First-principles data

1. ZnGaInO$_{4}$ in P2/m, Ga-N pair (Ga$_{Zn}$–N$_{O}$), Ga and Zn ordered in rows, charge 0, on the O site with 2 Ga at 1.89 to 1.90 Å and 2 Zn at 1.99 to 2.34 Å, atom: O with 1 Ga at 2.00 Å and 3 In at 2.17 to 2.19 Å, 2.0 Å from the defect: HSE06 ΔSCF on r²SCAN geometries (remark: such values missed their lab check) O 1s BE shift referenced to the same crystallographic site in the pristine host 0.07 eV, O 1s BE shift referenced to the mean over O sites in the pristine host -0.17 eV